elementary step *Zn(C2H5)2F + *MoO2F → *MoO2(C2H5)F + *Zn(C2H5)F on the Mo(110) surface | harmonic transition-state theory on RPBE//rev-vdW-DF2 (remark: the barrier may be far too high, as the path may not begin at the reactant's lowest pose; only an estimate, as no saddle converged) | log₁₀(k_−1/s⁻¹), reverse step, per site with θ = 1 for each reacting adsorbate, T = 300 °C 7.1